Task: estimate the PBE0-1/3 result for Ga6PSb4As (C2).
Answer: mixing enthalpy with respect to C2 Ga6PAs5 and C2 Ga6PSb5 9.132 meV/atom

Q: What does DFT-LDA give for Ga6PSb3As2 (C2) (remark: doubtful: it includes the strain energy of another functional's geometry)?
A: The mixing enthalpy with respect to C2 Ga6PAs5 and C2 Ga6PSb5 is 29.14 meV/atom.